DFT results

Ge2Sb2Te5 [Cm] (+2.4% uniaxial strain along [001]) was studied in PBEsol, where its atomic volume equals 30.4 Å³/atom.
Within PET-MAD-S 1.6 (machine-learned potential), AuGa3In2Sb6 [P3m1] is found to have a VRH shear modulus G of 18.80 GPa, an E_VRH of 49.90 GPa, an elastic constant C11 of 77.21 GPa, an elastic constant C12 of 32.79 GPa, an elastic constant C13 of 31.73 GPa and an elastic constant C33 of 86.33 GPa.